{"compound": "amorphous oxide of In and Ga in the atomic ratio 1:5", "system": "metal with a share of the trapped electrons at an O vacancy (charge 0)", "method": "LAK on r2SCAN geometries", "remark": "such values missed their lab check; a learned potential made the glass; some sites include a lasting rearrangement of the glass", "size of the quadrupole coupling C_Q of ⁷¹Ga (mean over 50 sites where that is Ga) [MHz]": 23.1, "size of the quadrupole coupling C_Q of ⁷¹Ga (lowest of 50 sites where that is Ga) [MHz]": 9.6, "size of the quadrupole coupling C_Q of ⁷¹Ga (highest of 50 sites where that is Ga) [MHz]": 36.1, "scatter (1σ) of the size of the quadrupole coupling C_Q of ⁷¹Ga (over 50 sites where that is Ga) [MHz]": 6.0, "size of the quadrupole coupling C_Q of ⁷¹Ga (mean over the 40 sites where it's bonded to 3 O) [MHz]": 23.6, "size of the quadrupole coupling C_Q of ⁷¹Ga (mean over the 10 sites where it's bonded to 4 O) [MHz]": 21.3}
{"compound": "amorphous oxide of Ga and Zn in the atomic ratio 1:1", "system": "nearest metal to an H on metal at an O vacancy holding one H (charge +1)", "method": "LAK on r2SCAN geometries", "remark": "such values missed their lab check; a learned potential made the glass", "size of the quadrupole coupling C_Q of ⁷¹Ga (mean over 14 sites where that is Ga) [MHz]": 17.0, "size of the quadrupole coupling C_Q of ⁷¹Ga (lowest of 14 sites where that is Ga) [MHz]": 9.1, "size of the quadrupole coupling C_Q of ⁷¹Ga (highest of 14 sites where that is Ga) [MHz]": 30.5, "scatter (1σ) of the size of the quadrupole coupling C_Q of ⁷¹Ga (over 14 sites where that is Ga) [MHz]": 5.8}
{"compound": "amorphous InGaZnO_x (In/Ga/Zn molar ratio 3/1/2)", "system": "metal with a share of the trapped electrons at an O vacancy (charge 0)", "method": "HSE06 on r2SCAN geometries", "remark": "such values missed their lab check; a learned potential made the glass; some sites include a lasting rearrangement of the glass", "size of the quadrupole coupling C_Q of ⁷¹Ga (mean over 6 sites where that is Ga) [MHz]": 15.3, "size of the quadrupole coupling C_Q of ⁷¹Ga (lowest of 6 sites where that is Ga) [MHz]": 9.9, "size of the quadrupole coupling C_Q of ⁷¹Ga (highest of 6 sites where that is Ga) [MHz]": 21.6, "scatter (1σ) of the size of the quadrupole coupling C_Q of ⁷¹Ga (over 6 sites where that is Ga) [MHz]": 5.1}
{"compound": "amorphous InGaZnO_x (In/Ga/Zn molar ratio 1/1/4)", "system": "nearest metal to an H on metal at an O vacancy holding one H (charge +1)", "method": "r²SCAN", "remark": "such values missed their lab check; a learned potential made the glass; some sites include a lasting rearrangement of the glass", "size of the quadrupole coupling C_Q of ⁷¹Ga (highest of 8 sites where that is Ga) [MHz]": 30.9, "scatter (1σ) of the size of the quadrupole coupling C_Q of ⁷¹Ga (over 8 sites where that is Ga) [MHz]": 9.4}
{"compound": "amorphous In-Ga-Zn oxide (In:Ga:Zn = 1:3:6)", "system": "metal atom (of those within 4 Å) whose 1s level changes most at interstitial H (charge +1)", "method": "LAK on r2SCAN geometries", "remark": "such values missed their lab check; a learned potential made the glass; some sites include a lasting rearrangement of the glass", "size of the quadrupole coupling C_Q of ⁷¹Ga (mean over 6 sites where that is Ga) [MHz]": 17.1, "size of the quadrupole coupling C_Q of ⁷¹Ga (lowest of 6 sites where that is Ga) [MHz]": 9.8, "size of the quadrupole coupling C_Q of ⁷¹Ga (highest of 6 sites where that is Ga) [MHz]": 29.8, "scatter (1σ) of the size of the quadrupole coupling C_Q of ⁷¹Ga (over 6 sites where that is Ga) [MHz]": 7.4}
{"compound": "amorphous Ga-Zn oxide (Ga:Zn = 5:1)", "system": "nearest metal to an H on metal at an O vacancy holding two H (charge 0)", "method": "HSE06 on r2SCAN geometries", "remark": "such values missed their lab check; a learned potential made the glass; some sites include a lasting rearrangement of the glass", "size of the quadrupole coupling C_Q of ⁷¹Ga (mean over the 6 sites where it's bonded to 4 O and 1 H) [MHz]": 19.7}
{"compound": "amorphous InGaZnO4 of low density (5.53 g/cm³)", "system": "nearest metal to an H on metal at interstitial H (charge -1)", "method": "HSE06 on r2SCAN geometries", "remark": "such values missed their lab check; a learned potential made the glass; most sites include a lasting rearrangement of the glass; most sites probably have a lower form", "size of the quadrupole coupling C_Q of ⁷¹Ga (mean over 8 sites where that is Ga) [MHz]": 23.2, "size of the quadrupole coupling C_Q of ⁷¹Ga (lowest of 8 sites where that is Ga) [MHz]": 7.9, "size of the quadrupole coupling C_Q of ⁷¹Ga (highest of 8 sites where that is Ga) [MHz]": 34.8, "scatter (1σ) of the size of the quadrupole coupling C_Q of ⁷¹Ga (over 8 sites where that is Ga) [MHz]": 9.7, "size of the quadrupole coupling C_Q of ⁷¹Ga (mean over the 4 sites where it's bonded to 3 O and 1 H) [MHz]": 31.0}